First-principles data

* hydroxyl-covered monoclinic HfO2(001) with a bridging OH density of 7.6 × 10¹⁴ cm⁻², surface Hf atom (bonded to 6 O, and to Cl of the adsorbate; 1.1 Å below the adsorbate-free surface's top heavy atom; Hf-O 1.96 to 2.26 Å, Hf-adsorbate Cl 2.83 Å) beside intact adsorbed SiCl4, surface coverage 0.95 nm⁻²: r2SCAN ΔSCF on r2SCAN+rVV10 geometries (remark: its lab check passed, but had no case like this; less sure for a transition metal in a compound) Hf 4f7/2 binding energy shift relative to the substrate peak 0.01 eV, ΔBE_initial(Hf 4f7/2) vs. substrate peak -0.14 eV, screening component of the substrate-referenced hafnium 4f7/2 binding-energy shift 0.15 eV
* bare Si(111), with adatoms and rest atoms (2×2), C atom (in C2H5S; bonded to 3 H and C) of reacted EtSH (split into C2H5S (on Si) and H (on Si)), coverage 0.65 per nm²: r2SCAN ΔSCF on r2SCAN+rVV10 geometries (remark: its lab check passed, but had no case like this; the real surface's full reconstruction is left out; other products may be lower) C 1s core-level binding energy (CLBE, from the surface's pre-adsorption vacuum level, aligned to one measured peak) 289.46 eV
* amorphous 4:1:1 indium-gallium-zinc oxide, In atom (neighbours O at 2.04, 2.04, 2.07, 2.33 and 2.48 Å; nearest metal In at 3.25 Å; 2.59 Å from the defect) at an O vacancy (charge +2; the missing O was bonded to 4 In; nearest metals In at 2.0 Å, In at 2.6 Å, In at 2.6 Å, In at 2.7 Å and In at 3.6 Å): LAK ΔSCF on r2SCAN geometries (remark: not checked against measurements; a learned potential made the glass; includes a lasting rearrangement of the glass; without the cell's charged background, about 0.2 eV higher per unit of positive charge) In 3d core-level binding energy shift relative to the In average in the defect-free film 0.45 eV
* vitreous GeSe2, reaction Ge-Se + H2O → Ge-OH + H-Se of one molecule with one Ge-Se bond, for one 2.41 Å Ge–Se bond chosen for its low-energy transition state, attacked Ge coordinated by 4 Se, leaving Se by 2 Ge, Ge–Se–Ge angle 108°: r2SCAN+rVV10 (remark: this method missed its lab check on reaction energies; a learned potential made the glass) energy of the product minus that of the free molecule plus the empty glass -0.11 eV
* vitreous Si4O5N2, reaction Si-N + HCl → Si-Cl + H-N of one molecule with one Si-N bond, for a single 1.84 Å bond selected for a low-lying final state, target Si attached to 3 O and 1 N, leaving N 3-fold coordinated by Si at 110° and 142° to the bond: rev-vdW-DF2 on r2SCAN+rVV10 geometries (remark: not checked against measurements; a learned potential made the glass) energy of the pre-reaction complex relative to the gas-phase molecule and the bare glass 1.61 eV
* the reaction CF2C(O)CC(CF2)O* → CF2C(O)CC(CF)O* + F* on Al/Cu-terminated η2-CuAl(001) (axes b < c < a): RPBE//rev-vdW-DF2 (remark: not checked against measurements) reaction energy E_rxn, non-interacting separate adsorbates -1.48 eV
* bare α-quartz SiO2(0001), closed by siloxane bridges, etch step (*O)3SiF + HF(g) + H2O(g) → (*O)2SiF2 + *OH + H2O(g) (HF breaking the Si-O back bond, with H2O as the proton's relay; once the site has reacted with 1 HF), 1.44 nm² cell: RPBE//r2SCAN+rVV10 (remark: not checked against measurements; a better way to the gas may need less) E_des of the gaseous product 0.12 eV
* CH2OH adsorbed on the Al-terminated NiAl(100) surface: rev-vdW-DF2 (remark: this method missed its lab check) ΔE_form with CH4, H2O and H2 gases as the energy reference 0.03 eV
* MgZn7Se8 [F-43m], B on Zn's site, an ordered alloy, on the 24g site with 4 Se neighbours at a mean 2.46 Å: HSE06 + a hydrogenic model with r2SCAN's band mass (remark: the host's gap may be too narrow; this method missed its lab check) (+1/0) donor level above the valence band 2.47 eV, (+1/0) donor level below the conduction band 0.02 eV
* gaseous WH2(CH3)4: ωB97X-D3(BJ) permanent electric dipole moment (μ) 1.91 D
* diffusive transport of platinum in the bulk of iridium: GGA-PBEsol (remark: the same calculation in r2SCAN missed its lab check) migration energy of the Pt–vacancy pair on Ir sites 2.79 eV
* In-Ga-O in the amorphous phase (In:Ga at. ratio 1:2), In atom (bonded to 6 O at 2.05 to 2.40 Å), sample 8, generated by quenching, no defect introduced: LAK on r2SCAN geometries (remark: such values missed their lab check, which had only other elements; a learned potential made the glass) ¹¹⁵In quadrupolar coupling constant C_Q -294 MHz